DFT results

compound  case  theory  remark  height along the surface normal, measured from the adsorbate-free slab's topmost heavy atom [Å]
OH-terminated amorphous SiO₂ (4.1 OH nm⁻²)  Cl atom (in Cl2Mo; bonded to Mo; Cl-Mo 2.27 Å) of the adsorbed product of the step O-H* + (O)2MoCl3* → (O)3MoCl2* + HCl (earlier: MoCl5 binds at O-H and loses Cl as HCl, then the grafted group loses Cl as HCl to another O-H), adsorption density 0.69 nm⁻²  r2SCAN+rVV10  one small patch, and a learned potential made the glass; the surface is metastable, as it has a lower form; the product may have lower forms  1.8